{"compound": "Cd2Zn3S5", "space_group": "Cm", "system": "(010)-oriented surface, 3.9 Å thick film", "method": "r²SCAN", "specific surface energy [J/m^2]": 0.4}
{"compound": "FeNiZn2", "space_group": "P4/mmm", "system": "(110) surface, 5.5 Å film", "method": "GGA-PBEsol", "specific surface energy [J/m^2]": 1.9}
{"compound": "In3GaPSb3", "space_group": "R3m", "system": "(11-20) surface, 11.1 Å film", "method": "r²SCAN", "specific surface energy [J/m^2]": 0.4}
{"compound": "Ca2CoTeO6", "space_group": "P21/c", "system": "(010)-oriented surface, 8.4 Å thick film", "method": "WC", "remark": "doubtful: it includes the strain energy of another functional's geometry", "specific surface energy [J/m^2]": 0.8}
{"compound": "Ta2Se3", "space_group": "P21/m", "system": "(110) surface, 5.9 Å film", "method": "GGA-PBEsol", "specific surface energy [J/m^2]": 0.5}
{"compound": "SmCo2Si2", "space_group": "I4/mmm", "system": "(101) surface, 7.2 Å film", "method": "SOGGA", "remark": "doubtful: it includes the strain energy of another functional's geometry", "specific surface energy [J/m^2]": 2.3}
{"compound": "RuWO5", "space_group": "Pmma", "system": "(100)-oriented surface, 9.6 Å thick film", "method": "HSE", "remark": "doubtful: it includes the strain energy of another functional's geometry", "specific surface energy [J/m^2]": 0.9}
{"compound": "CaPt2In", "space_group": "P63/mmc", "system": "(10-10) surface, 11.8 Å film", "method": "rev-vdW-DF2", "remark": "doubtful: it includes the strain energy of another functional's geometry", "specific surface energy [J/m^2]": 1.4}